Task: estimate the DFT-HSE06 result for cubic Mo3Co (Pm-3n) (constrained to the Mo3Al lattice).
Answer: density of electronic states g(E) within roughly 0.2 eV on either side of the Fermi level 0.598 states/eV per atom, spin polarization near the Fermi level -1.53 % and largest single-site spin moment (m_max) 2.287 μ_B

Task: estimate the DFT-PBEsol result for Ca4Zn (I4/m) (on the lattice of Sr4Zn).
Answer: density of electronic states g(E) within roughly 0.2 eV on either side of the Fermi level 1.037 states/eV per atom

Task: estimate the DFT-PBEsol result for orthorhombic BaSrSi4 (Immm).
Answer: density of electronic states g(E) within roughly 0.2 eV on either side of the Fermi level 0.520 states/eV per atom, Voigt–Reuss–Hill shear modulus 28.19 GPa, Hill-averaged Young's modulus 71.95 GPa, polarization-averaged intraband plasma energy 4.843 eV, direction-averaged resistivity scaling figure of merit (ρ_0λ) 14.18 10⁻¹⁶ Ω m² and ν_H 0.276

Task: estimate the DFT-PBEsol result for tetragonal Cu2As (P4/nmm).
Answer: density of electronic states g(E) within roughly 0.2 eV on either side of the Fermi level 0.348 states/eV per atom

Q: What does HISS give for orthorhombic NbAsS (Immm) (remark: doubtful: it relaxed to a cell whose proportions differ from the given one's by over 8%)?
A: The density of electronic states g(E) within roughly 0.2 eV on either side of the Fermi level is 0.102 states/eV per atom.

Q: What does r²SCAN+SOC give for tetragonal Ta2NbC2Si (I4mm)?
A: The density of electronic states g(E) within roughly 0.2 eV on either side of the Fermi level is 0.214 states/eV per atom.

Q: What does DFT-HSE06 give for Pt3Cd (Cmmm)?
A: The density of electronic states g(E) within roughly 0.2 eV on either side of the Fermi level is 0.627 states/eV per atom and the average Fermi velocity is 5.645 10⁵ m/s.

Task: estimate the MS0 result for CrB-type YGe (Cmcm) (+2.4% shear strain between [010] and [100]).
Answer: density of electronic states g(E) within roughly 0.2 eV on either side of the Fermi level 0.470 states/eV per atom, average Fermi velocity 4.879 10⁵ m/s, strain-induced change in total energy 2.082 meV atom⁻¹ and shear stress σ_s 1.248 GPa

Q: What does v2-sregTM give for orthorhombic Y2Rh2Cu (Immm)?
A: The density of electronic states g(E) within roughly 0.2 eV on either side of the Fermi level is 0.555 states/eV per atom.

Q: What does DFT-PBEsol give for tetragonal Ge3Si2C (I-4m2) (at a pressure of 2.5 GPa)?
A: The density of electronic states g(E) within roughly 0.2 eV on either side of the Fermi level is 0.055 states/eV per atom.

Task: estimate the WC result for monoclinic TiMoSi2 (C2/m).
Answer: density of electronic states g(E) within roughly 0.2 eV on either side of the Fermi level 0.653 states/eV per atom and average Fermi velocity 4.607 10⁵ m/s

Q: What does DFT-PBEsol give for cubic Rh3Ir (Pm-3m) (under uniaxial strain of -1.5% in the [001] direction)?
A: The density of electronic states g(E) within roughly 0.2 eV on either side of the Fermi level is 1.221 states/eV per atom, the average Fermi velocity is 5.222 10⁵ m/s, the strain-induced change in total energy is 3.725 meV atom⁻¹ and the uniaxial stress (tension positive) is -5.827 GPa.

Task: estimate the DFT-HSE06 result for hexagonal YMoC2 (P63/mmc) (constrained to the ScMoC2 lattice).
Answer: density of electronic states g(E) within roughly 0.2 eV on either side of the Fermi level 0.321 states/eV per atom

Task: estimate the DFT (LDA) result for cubic MgZrPtAg (F-43m).
Answer: density of electronic states g(E) within roughly 0.2 eV on either side of the Fermi level 0.668 states/eV per atom and average Fermi velocity 4.281 10⁵ m/s

Q: What does DFT-r2SCAN give for rhombohedral LaAuGa2 (R-3m) (under biaxial strain of -3% in the (0001) plane)?
A: The density of electronic states g(E) within roughly 0.2 eV on either side of the Fermi level is 0.457 states/eV per atom, the average Fermi velocity is 6.121 10⁵ m/s, the strain-induced change in total energy is 22.91 meV atom⁻¹ and the average of the two in-plane principal stresses (tension taken as positive) is -5.656 GPa.

Q: What does DFT-r2SCAN give for tetragonal ScPt2Zn (I4/mmm) (under uniaxial strain of -2.25% in the [100] direction)?
A: The density of electronic states g(E) within roughly 0.2 eV on either side of the Fermi level is 0.281 states/eV per atom, the average Fermi velocity is 7.729 10⁵ m/s, the strain-induced change in total energy is 3.409 meV atom⁻¹ and the uniaxial stress (tension positive) is -2.855 GPa.

Task: estimate the HSE12 result for monoclinic Pt2Cu (C2/c).
Answer: density of electronic states g(E) within roughly 0.2 eV on either side of the Fermi level 0.606 states/eV per atom

Q: What does DFT-PBEsol give for tetragonal BaZn2GaGe (I-4m2) (constrained to the BaAu2GaGe lattice)?
A: The density of electronic states g(E) within roughly 0.2 eV on either side of the Fermi level is 0.431 states/eV per atom, the polarization-averaged intraband plasma energy is 4.327 eV, the intraband plasma energy for polarisation parallel to the basal plane is 4.486 eV, the free-carrier plasma energy in the c direction is 3.989 eV, the direction-averaged resistivity scaling figure of merit (ρ_0λ) is 17.52 10⁻¹⁶ Ω m² and the resistivity–mean free path product in the basal plane is 16.41 10⁻¹⁶ Ω m².

Q: What does DFT (LDA) give for monoclinic TiCr5 (C2/m) (ε_biax = -2.4% in the (010) plane, all other strains zero)?
A: The density of electronic states g(E) within roughly 0.2 eV on either side of the Fermi level is 0.634 states/eV per atom.

Q: What does LAK give for Ag3Al5 (Fmm2) (remark: doubtful)?
A: The density of electronic states g(E) within roughly 0.2 eV on either side of the Fermi level is 0.342 states/eV per atom.

Q: What does rVV10 give for TiPt2S3Se3 (P3m1) (-4.5% biaxial strain in the (0001) plane)?
A: The density of electronic states g(E) within roughly 0.2 eV on either side of the Fermi level is 0.125 states/eV per atom, the strain-induced change in total energy is 40.72 meV atom⁻¹ and the average of the two in-plane principal stresses (tension taken as positive) is -6.984 GPa.

Task: estimate the DFT-PBEsol result for cubic Sc2AgGa (Fm-3m) (remark: doubtful: the average over energy may be far from the value at the Fermi level itself, and can even change the other way).
Answer: density of electronic states g(E) within roughly 0.2 eV on either side of the Fermi level 0.834 states/eV per atom

Q: What does DFT-PBEsol give for hexagonal AuAgIn2O4 (P-6m2) (at a pressure of 4 GPa)?
A: The density of electronic states g(E) within roughly 0.2 eV on either side of the Fermi level is 0.137 states/eV per atom.

Q: What does v2-sregTM give for rhombohedral InGaPSb (R3m) (under uniaxial strain of +3.6% in the [0001] direction)?
A: The density of electronic states g(E) within roughly 0.2 eV on either side of the Fermi level is 0.086 states/eV per atom.